GGA-PBEsol gives H diffusion along the coincidence interface of Ru(0001) with Ti-terminated TiN(111) (matched at 16:13 surface cells, rotated by 13.9°, TiN strained by 0.3% and 0.3%) (remark: the same calculation in r2SCAN missed its lab check; an idealized interface) a relative stability of substitutional H (energy above the lowest-energy H state there) of 1.73 eV and an energy of the H interstitial relative to the lowest-energy H configuration there of 0.00 eV.
r²SCAN gives H grain-boundary diffusion in fcc Ag along the Σ5 (310)[001] symmetric tilt boundary (remark: this method missed its lab check) a relative stability of substitutional H (energy above the lowest-energy H state there) of 0.46 eV and an energy of the H interstitial relative to the lowest-energy H configuration there of 0.00 eV.